Simulation summary

| crystal | symmetry | system | method | remark | result |
|---|---|---|---|---|---|
| PbRuTeO6 | P312, no. 149 | - | hybrid DFT (HSE06) | - | lowest optical phonon at the zone centre (negative if imaginary) 67.80 cm⁻¹ |
| CaSb2SnO6 | R3, no. 146 | applied [1-100]–[0001] shear of +0.75% | hybrid DFT (HSE06) | - | calculated smallest direct gap 4.382 eV |
| CaPdAs | P-6m2, no. 187 | - | DFT (r2SCAN) | - | density of states within about 0.2 eV of the Fermi level 0.432 states/eV per atom; mean Fermi velocity 6.551 10⁵ m/s; Drude plasma energy (mean over directions) 5.203 eV; Drude plasma energy (in the basal plane) 5.924 eV; Drude plasma energy (along c) 3.319 eV; resistivity times mean free path, ρλ (mean over directions) 13.76 10⁻¹⁶ Ω m² |
| Ru3Pd3Ge2Si | P-6, no. 174 | - | PET-OMAD-S (machine-learned potential) | - | formation energy -0.3 eV/atom |
| CsAuS2 | P4/mbm, no. 127 | - | DFT (r2SCAN) | - | volume 30 Å³/atom |
| Cd2Zn2SSe3 | Amm2, no. 38 | - | PET-MAD-S 1.6 (machine-learned potential) | - | bulk modulus 57 GPa |
| HfW2C3 | P-3m1 | on the lattice of HfNb2C3 | hybrid DFT (HSE06) | - | density of states within about 0.2 eV of the Fermi level 0.419 states/eV per atom |
| AlIn3N2PAs | Pm, no. 6 | - | DFT (r2SCAN) | - | volume 19 Å³/atom |
| HfCoNiIn | I-4m2, no. 119 | - | hybrid DFT (HSE06) | - | density of states within about 0.4 eV of the Fermi level 0.142 states/eV per atom; spin polarisation near the Fermi level 81.74 %; largest spin moment on one atom 1.774 μB |
| HfTiSi | I4/mmm | - | DFT (r2SCAN) | - | density of states within about 0.2 eV of the Fermi level 0.827 states/eV per atom; Drude plasma energy (mean over directions) 4.054 eV; Drude plasma energy (in the basal plane) 4.149 eV; Drude plasma energy (along c) 3.858 eV; resistivity times mean free path, ρλ (mean over directions) 11.21 10⁻¹⁶ Ω m²; resistivity times mean free path, ρλ (in the basal plane) 10.52 10⁻¹⁶ Ω m² |
| Sc2ZnGa | Fm-3m, no. 225 | - | DFT (r2SCAN) | - | density of states within about 0.2 eV of the Fermi level 0.611 states/eV per atom; mean Fermi velocity 3.501 10⁵ m/s; Drude plasma energy (mean over directions) 3.561 eV; resistivity times mean free path, ρλ (mean over directions) 15.91 10⁻¹⁶ Ω m² |
| MgY2ScAs | P4/mmm, no. 123 | - | SCAN+rVV10 | - | formation energy -0.5 eV/atom |
| MgYAu2Ga2 | P-3m1, no. 164 | - | rev-vdW-DF2 | - | formation energy -0.7 eV/atom |
| B2NP | R3m, no. 160 | - | DFT-PBEsol | - | shear modulus (Hill average) 177.5 GPa; Young's modulus (Hill average) 420.9 GPa; elastic constant C11 426.3 GPa; elastic constant C12 110.2 GPa; elastic constant C13 86.42 GPa; elastic constant C33 606.0 GPa |
| Ti2Mo2S5Te3 | P3m1 | - | r²SCAN+D3(BJ) | - | lowest optical phonon at the zone centre (negative if imaginary) 16.07 cm⁻¹ |
| Rh3P3ICl5 | P31m, no. 157 | - | r²SCAN+rVV10 | doubtful: it includes the strain energy of another functional's geometry | formation energy -0.9 eV/atom |
| SrBiAsO6 | P312, no. 149 | - | LAK | - | formation energy -1.7 eV/atom |
| HfSi5Mo2Ru4 | I4/mmm, no. 139 | - | DFT-PBEsol | - | formation energy -0.6 eV/atom |
| Sr4S3Se | Pm-3m | - | DFT-PBEsol | - | lowest optical phonon at the zone centre (negative if imaginary) 75.62 cm⁻¹; mean electronic relative permittivity 4.986; long-wavelength refractive index (mean over directions) 2.233; birefringence (extraordinary less ordinary index) 0.000 |
| Ba2RuZnO6 | Fm-3m, no. 225 | under uniaxial strain of +2% in the [111] direction | CHGNet 0.3.0 (machine-learned potential) | not the ground state | energy relative to the unstrained cell 2.097 meV/atom; uniaxial stress, positive in tension 2.495 GPa |
| Na2HgSnCl6 | R3 | - | DFT-PBEsol | - | formation energy -1.2 eV/atom |
| Zr2MoAu | Fm-3m, no. 225 | biaxial ε_∥ = +2%, (001) plane | EAM (force field) | - | volume 20 Å³/atom |
| LiCa2NS | P4/mmm | - | DFT-PBEsol | - | lowest optical phonon at the zone centre (negative if imaginary) 80.32 cm⁻¹ |
| SrHfAu2Ga2 | P-6m2, no. 187 | - | DFT (r2SCAN) | - | resistivity at 300 K 22 μΩ cm |
| Ti4C3 | I4/mmm, no. 139 | - | r²SCAN+D3(BJ) | - | volume 11 Å³/atom |
| RbK4AuBi2 | R-3m, no. 166 | - | HISS | - | calculated smallest direct gap 1.301 eV |
| NaBaSF | P4/nmm, no. 129 | - | DFT (r2SCAN) | without LO-TO splitting | highest zone-center phonon 322 cm-1 |
| La5Ag | P4/mmm, no. 123 | - | optB88-vdW | - | calculated band gap 0.0 eV |
| MnIr3 | P4/mmm, no. 123 | biaxial ε_∥ = +1.5%, (110) plane | PET-OMat-S (machine-learned potential) | not the ground state | highest zone-centre vibration of the computed cell 230.8 cm⁻¹; energy relative to the unstrained cell 10.64 meV/atom; mean in-plane stress, positive in tension 8.011 GPa |
| BaSr2S3 | P-3m1, no. 164 | - | DFT-PBEsol | - | shear modulus (Hill average) 30.97 GPa; Young's modulus (Hill average) 77.15 GPa; elastic constant C11 88.55 GPa; elastic constant C12 26.79 GPa; elastic constant C13 35.47 GPa |
| ZrMn2O6 | P-31m, no. 162 | at p = 7.5 GPa | DFT-PBEsol | not the ground state | volume 10 Å³/atom |
| AlAsO4 (aluminum arsenate) | I-4, no. 82 | - | HSE06@PBE | - | calculated band gap 6.6 eV |